At the r2SCAN level, an excess Rh atom in non-crystalline HfSiO$_{4}$ (total cell charge +1, mean over cells of the lowest-energy site) (remark: this method missed its lab check; a learned potential made the glass) shows a distance from Rh to its nearest neighbor of 2.26 Å.